Simulation summary

| Compound | Symmetry | System | Functional | Remark | Result |
|---|---|---|---|---|---|
| K2Cu3Se4O12 | P-1 | - | HISS | - | computed electronic gap between occupied and empty levels 4.230 eV; maximum atom-resolved spin moment 0.816 μ_B |
| Zr2MoB6 | P6/mmm | neutral B interstitial, 27-atom cell, from the pure elements | r2SCAN | - | E$_f$ 4.1 eV |
| B2 PdAl | Pm-3m | substitutional Pt impurity at the Al site (Pt$_{\mathrm{Al}}$), Pt doping level: 6.25% | r2SCAN | - | density of electronic states g(E) within roughly 0.4 eV on either side of the Fermi level 0.280 states/eV per atom |
| Ti12PtIn3 | P4/mmm | neutral Pt-on-In antisite (site 2 of 2), 32-atom cell, from the pure elements | MS-PBEl | doubtful: it includes the strain energy of another functional's geometry | E$_f$ -1.4 eV |
| As4 Ga5 In3 P4 | Cm | - | LAK | doubtful: it includes the strain energy of another functional's geometry | enthalpy of formation -0.4 eV per atom |
| Nb5V3C3N5 | P3m1 | O substituting for N (site 3 of 5), 20% O | r2SCAN | - | unit-cell parameter a 2.918 Å; length of lattice vector c 22.37 Å; doped-site bond distance d$_{avg}$, averaged over the 6 nearest neighbours 2.231 Å; per-atom volume change ΔV/V$_0$ 0.421 % |
| Hf2 Ir1 Pd1 | Cmcm | (0 1 0) surface, 9.6 Å thick film | r2SCAN | - | electron work function 3.8 eV |
| Al1 Ga1 S4 Zn1 | I-4 | substitutional Tl impurity at the Zn site (Tl$_{\mathrm{Zn}}$), 1 in every 5 substituted | HSE06 | - | unit-cell parameter a 5.434 Å; length of lattice vector c 10.40 Å; doped-site bond distance d$_{avg}$, averaged over the 4 nearest neighbours 2.715 Å; per-atom volume change ΔV/V$_0$ 3.544 % |